Computed values

weissbergite (TlSbS2) (space group P-1, no. 2), (100) slab, slab thickness = 8.6 Å | HSE06 | surface energy 0.21 J/m²
Cs2RbMnO4 (space group Imm2), (100) surface, 15.7 Å film | r2SCAN+rVV10 (remark: doubtful: it includes the strain energy of another functional's geometry) | surface energy 0.43 J/m²
Ca6InO8 (space group Fm-3m, no. 225), neutral native calcium interstitial, 30-atom cell, μi = μi(pure element) | PET-MAD-S 1.6 (machine-learned potential) | defect formation energy -8.77 eV
SnSiGe2 (space group Pmc21, no. 26) | HSE06 | computed widest gap near the Fermi level 0.363 eV | computed gap between filled and empty levels 0.363 eV